1. Ba1 Cr2 O8 Pd1 (P$\bar{3}$): DFT-r2SCAN main component V$_{zz}$ of the EFG tensor at Ba -7.71 ×10²¹ V/m², Ba quadrupolar asymmetry parameter η$_{Q}$ 0.00, Ba quadrupolar coupling constant C$_{Q}$ (absolute value) 44.0 MHz, highest ν$_{NQR}$(Ba) 22.0 MHz, main component V$_{zz}$ of the EFG tensor at Cr 2.30 ×10²¹ V/m², Cr quadrupolar asymmetry parameter η$_{Q}$ 0.00
2. Cl6 In2 Th1 (P2$_{1}$/c): r²SCAN+rVV10 main component V$_{zz}$ of the EFG tensor at In 0.48 ×10²¹ V/m², In quadrupolar asymmetry parameter η$_{Q}$ 0.35, In quadrupolar coupling constant C$_{Q}$ (absolute value) 8.99 MHz, highest ν$_{NQR}$(In) 1.48 MHz, main component V$_{zz}$ of the EFG tensor at Th 5.34 ×10²¹ V/m², Th quadrupolar asymmetry parameter η$_{Q}$ 0.54
3. Al1 Pr1 Pt1 (Pnma): DFT-r2SCAN main component V$_{zz}$ of the EFG tensor at Al -1.02 ×10²¹ V/m², Al quadrupolar asymmetry parameter η$_{Q}$ 0.06, Al quadrupolar coupling constant C$_{Q}$ (absolute value) 3.61 MHz, highest ν$_{NQR}$(Al) 1.08 MHz
4. VInSn4 (P4/mcc): DFT-r2SCAN main component V$_{zz}$ of the EFG tensor at V -3.41 ×10²¹ V/m², V quadrupolar asymmetry parameter η$_{Q}$ 0.00, V quadrupolar coupling constant C$_{Q}$ (absolute value) 4.29 MHz, highest ν$_{NQR}$(V) 0.919 MHz, main component V$_{zz}$ of the EFG tensor at In -2.95 ×10²¹ V/m², In quadrupolar asymmetry parameter η$_{Q}$ 0.00
5. Sb3 Te6 Y1 (P2$_{1}$/m): r²SCAN+rVV10 main component V$_{zz}$ of the EFG tensor at Y -1.66 ×10²¹ V/m², Y quadrupolar asymmetry parameter η$_{Q}$ 0.26
6. Li2 O7 Sr1 Ta2 (I4/mmm): DFT-r2SCAN main component V$_{zz}$ of the EFG tensor at Li 0.23 ×10²¹ V/m², Li quadrupolar asymmetry parameter η$_{Q}$ 0.00, Li quadrupolar coupling constant C$_{Q}$ (absolute value) 0.226 MHz, highest ν$_{NQR}$(Li) 0.113 MHz, main component V$_{zz}$ of the EFG tensor at Sr 0.33 ×10²¹ V/m², Sr quadrupolar asymmetry parameter η$_{Q}$ 0.00
7. Be2 Mg1 Se3 (Cc): DFT-r2SCAN main component V$_{zz}$ of the EFG tensor at Mg 0.42 ×10²¹ V/m², Mg quadrupolar asymmetry parameter η$_{Q}$ 0.69, Mg quadrupolar coupling constant C$_{Q}$ (absolute value) 2.04 MHz, highest ν$_{NQR}$(Mg) 0.569 MHz
8. B1 Cs1 P2 Rb2 (C2/c): r²SCAN+rVV10 main component V$_{zz}$ of the EFG tensor at P -2.15 ×10²¹ V/m², P quadrupolar asymmetry parameter η$_{Q}$ 0.08